MnCuZn<sub>6</sub> (P4/mmm, No. 123), (001)-plane biaxial strain: -2% / mTASK / electronic density of states near the Fermi level (within about 0.2 eV): 0.253 states/eV per atom / spin polarization around the Fermi energy: -28.10 % / maximum spin magnetic moment on a single atom: 4.051 μ_B
Sc<sub>3</sub>C<sub>2</sub> (R-3m, No. 166) / PBEsol / volume: 16.3 Å³/atom
K<sub>2</sub>AlF<sub>6</sub> (P-3m1, No. 164) / PBEsol / B<sub>0</sub>: 29 GPa
CuGaSe<sub>2</sub> (P-4m2, No. 115) / GW (G₀W₀@HSE06) / computed bandgap: 0.96 eV [experiment: CuGaSe2 (chalcopyrite, I-42d): band gap = 1.68 eV (300 K)]
ordered Mg<sub>0.25</sub>Cd<sub>0.25</sub>Hg<sub>0.25</sub>Zn<sub>0.25</sub>Te (Pm, No. 6) / HSE12 / directional harmonic mean hole mass ⟨1/m<sub>h</sub>*⟩⁻¹: 0.259 m₀ / Hill shear modulus: 16.75 GPa / modulus of elasticity (Hill average): 44.35 GPa / highest Γ-point phonon frequency of the simulation cell: 251.8 cm⁻¹ / mixing energy relative to MgCd<sub>2</sub>ZnTe<sub>4</sub> and MgHg<sub>2</sub>ZnTe<sub>4</sub> in the Pmm2 structure: 0.361 meV atom⁻¹ / polycrystalline Poisson's ratio ν (Hill average): 0.324
Pd2InSn (P4/mmm), on the lattice of Pd2InAl / PBEsol / electronic density of states near the Fermi level (within about 0.2 eV): 0.296 states/eV per atom / directionally averaged bare plasma frequency: 6.956 eV / basal-plane Drude plasma energy ħω_p: 6.986 eV / direction-averaged ρλ: 10.34 10⁻¹⁶ Ω m² / resistivity–mean free path product in the basal plane: 10.04 10⁻¹⁶ Ω m² / ρ<sub>0</sub> × λ (∥ c): 10.99 10⁻¹⁶ Ω m²
ordered Sc<sub>0.5</sub>Al<sub>0.5</sub>N (P3m1, No. 156), uniaxial strain ∥ [11-20]: -2.25% / r2SCAN / average transverse strain: 0.751 %
SrMgAgBi (F-43m, No. 216) / r2SCAN / avg. Fermi velocity v<sub>F</sub>: 5.180 10⁵ m/s
HfS (P63mc) / PBEsol / formation energy per atom: -1.09 eV atom⁻¹
Ga<sub>2</sub>Al<sub>2</sub>N<sub>3</sub>As (Pmm2, No. 25) / r2SCAN (remark: without LO-TO splitting) / highest-frequency Γ mode without LO–TO splitting: 667 cm⁻¹
β-Bi<sub>2</sub>Ti<sub>4</sub>O<sub>11</sub>, uniaxial strain ∥ [010]: +1% / HSE06 / longest Ti bond length in the first coordination shell: 2.250 angstrom / average transverse strain: -0.392 %
GaAl4N5 (I4/m), at 16 GPa / r2SCAN / (V − V<sub>0</sub>)/V<sub>0</sub>: -5.149 %